4H-CSi, Sc_Si, 4H polytype, charge 0, spin 1/2, on the quasi-cubic site of Si, about Cs symmetry, nucleus: C with 4 Si at 1.90 to 1.93 Å, 3.18 Å from the atom with the most spin
functional: HSE06
smallest-magnitude principal value of the ¹³C hyperfine tensor: -1.01 MHz
intermediate-magnitude principal value of the ¹³C hyperfine tensor: -1.28 MHz
largest-magnitude principal value of the ¹³C hyperfine tensor: 9.08 MHz
core contribution to A_iso(¹³C): -3.94 MHz